Simulation summary

- CoCuSb3 in #186: vdW-DF-C09 formation energy from the elements 0.15 eV atom⁻¹
- TaRuFeIn in #216, constrained to the TaRuFeAl lattice: DFT-PBEsol calculated Eg 0.00 eV